{"compound": "ZrHf2Nb", "space_group": "Pmm2", "method": "r2SCAN", "average DOS within approximately ±0.2 eV of the Fermi level [states/eV per atom]": 1.056, "average Fermi velocity [10⁵ m/s]": 3.317}
{"compound": "Ti2P4Se", "space_group": "P-6m2", "method": "LAK", "average DOS within approximately ±0.2 eV of the Fermi level [states/eV per atom]": 0.533}
{"compound": "LuNi2B2C", "space_group": "I4/mmm", "system": "(110) in-plane biaxial strain of +0.5%", "method": "r2SCAN", "average DOS within approximately ±0.2 eV of the Fermi level [states/eV per atom]": 0.477, "strain energy [meV atom⁻¹]": 0.590, "mean biaxial stress (tension positive) [GPa]": 2.094}
{"compound": "Pd3Ni3Sn2", "space_group": "Pmm2", "method": "SCAN", "average DOS within approximately ±0.2 eV of the Fermi level [states/eV per atom]": 0.533}
{"compound": "Ba2TiMnO6", "space_group": "P4/mmm", "method": "PBEsol", "remark": "not the ground state; doubtful", "average DOS within approximately ±0.2 eV of the Fermi level [states/eV per atom]": 0.233, "spin polarization P close to the Fermi level [%]": 91.81}
{"compound": "Pb3Si3C2", "space_group": "P3m1", "method": "LDA", "average DOS within approximately ±0.2 eV of the Fermi level [states/eV per atom]": 0.401}
{"compound": "AgCuIn4", "space_group": "I422", "method": "r2SCAN", "remark": "doubtful: the k-mesh, or the interpolation on it, may be too coarse", "average DOS within approximately ±0.2 eV of the Fermi level [states/eV per atom]": 0.362}
{"compound": "HfTi2IrSi4", "space_group": "Pm", "system": "(001) in-plane biaxial strain of -3%", "method": "PBEsol", "average DOS within approximately ±0.2 eV of the Fermi level [states/eV per atom]": 0.480, "strain energy [meV atom⁻¹]": 18.85, "mean biaxial stress (tension positive) [GPa]": -6.662}